Simulation summary

With PBEsol on HSE06 geometries, we obtain for a Be–Mn defect pair (Be_{Ga}–Mn_{Ga}) in wurtzite GaN (charge +1, spin 1, about Cs symmetry, nucleus: Ga with 4 N at 1.93 to 2.01 Å, 3.2 Å from the atom with the most spin, mean of 2 alike) (remark: the isotropic part lacks core polarization) a Fermi contact term for ⁶⁹Ga of 22.3 MHz and an anisotropic part (A∥ − a_iso)/2 of the ⁶⁹Ga hyperfine interaction of 2.54 MHz.
Calculations on a Hf–Li defect pair (Hf_{Ga}–Li_{Ga}) in monoclinic Ga2O3 (charge 0, spin 1/2, on the Ga site with 6 O at a mean 2.00 Å and the Ga site with 6 O at a mean 2.00 Å, about C1 symmetry, nucleus: Ga with 4 O at 1.80 to 1.88 Å, 3.3 Å from the atom with the most spin) with DD-PBE0 on HSE06 geometries (remark: the isotropic part lacks core polarization) yield a Fermi contact term for ⁶⁹Ga of -5.52 MHz and an anisotropic part (A∥ − a_iso)/2 of the ⁶⁹Ga hyperfine interaction of 0.46 MHz.
Calculations on a N–vacancy defect pair (N_{P}–V_{Ga}) in zinc blende GaP [F-43m] (charge -2, spin 1/2, about C1 symmetry, nucleus: Ga with 4 P at 2.37 to 2.41 Å, 5.58 Å from the atom with the most spin) with PBEsol on HSE06 geometries (remark: the isotropic part lacks core polarization) yield a Fermi contact term for ⁶⁹Ga of 43.9 MHz and an anisotropic part (A∥ − a_iso)/2 of the ⁶⁹Ga hyperfine interaction of 7.80 MHz.
Calculations on Ga on the Ge site (Ga_{Ge}) in rutile GeO2 [P42/mnm] (charge 0, spin 1/2, about Cs symmetry, nucleus: Ga with 6 O at 1.88 to 2.06 Å, part of the defect, 2.06 Å from the atom with the most spin) with DD-PBE0 on HSE06 geometries (remark: the isotropic part lacks core polarization) yield a Fermi contact term for ⁶⁹Ga of -32.9 MHz and an anisotropic part (A∥ − a_iso)/2 of the ⁶⁹Ga hyperfine interaction of -0.51 MHz.